Sr0.969Ni0.031O (Fm-3m, No. 225), randomly substituted solid solution; DFT (r2SCAN); mean sizes of spin moments in atomic spheres (Ni) 1.52 μB